Computed values

| Formula | Symmetry | Case | Theory | H<sub>2</sub>O adsorption energy (HSE06) [eV] |
|---|---|---|---|---|
| LaMoO4 | C2/c | (010) surface | the study of adsorption in HSE06 (starting from r2SCAN's structures) | -0.84 |
| zircon-type lutetium orthovanadate (100) | #141 | slab: large | the study of adsorption in HSE06 (starting from r2SCAN's structures) | -0.77 |
| orthorhombic CuPtSbS<sub>2</sub> (010) | #36 | slab: large | the study of adsorption in HSE06 (starting from r2SCAN+rVV10's structures) | -0.41 |
| cubic manganese chromite (MnCr<sub>2</sub>O<sub>4</sub>) | #227 | (100) face | the study of adsorption in HSE06 (starting from r2SCAN's structures) | -0.43 |
| orthorhombic BiScSe<sub>3</sub> (001) | #62 | - | the study of adsorption in HSE06 (starting from r2SCAN+rVV10's structures) | -0.37 |